Computed values

Formula	Symmetry	Functional	Mean Bader charge (Ba) [e]	Mean Bader charge (Pt) [e]	Mean Bader charge (Au) [e]
Au2 Ba1 Pt3	#191	DFT-r2SCAN	1.41	-0.32	-0.22